Simulation summary

- LiO4Cl, two-dimensional crystal: PBE0@PBE ionization potential (IP) 9.70 eV